First-principles data

α-Bi$_2$SeO$_5$ / SG4 / calculated band-gap energy: 2.91 eV
orthorhombic Ge6 Nb1 V2 in C222, orthorhombic / SOGGA (remark: doubtful: it includes the strain energy of another functional's geometry) / formation energy: -0.39 eV per atom
Sc3RuCoGa4 in P-6, -2.4% biaxial strain in the (0001) plane / r2SCAN / average volume per atom: 16.0 Å^3/atom
cubic Ba1 O6 Pb2 Ti1 in F$\bar{4}$3m, cubic / r2SCAN / calculated lowest direct band-gap energy E$_{dir}$: 2.035 eV
Mg2Co2Ga in Immm / PET-OMat-S (machine-learned potential) / Hill-averaged shear modulus G$_H$: 36.44 GPa / Hill-averaged Young's modulus: 95.90 GPa / ν$_{VRH}$: 0.316 / longitudinal acoustic velocity (polycrystalline average): 5.152 km s⁻¹ / polycrystalline transverse sound velocity: 2.673 km s⁻¹ / Debye temperature from elastic constants: 358.2 K
hexagonal Cd1 Sb1 Ti4 in P$\bar{6}$m2, hexagonal / PBEsol / formation energy: -0.26 eV per atom
monoclinic La2 Na1 S1 Se3 Tl1 in C2/m, monoclinic, 42% unlike-species pairs, C2/m ordering / r2SCAN / average volume per atom: 30.2 Å^3/atom
orthorhombic Ge2 Pt3 Si1 Ti3 in Imm2, orthorhombic, (001) plane strained biaxially by -0.8% / PBEsol / hole conductivity effective mass (directional harmonic mean): 0.705 m0 / strain energy E$_s$: 1.439 meV per atom / mean in-plane stress (negative in compression): -1.593 GPa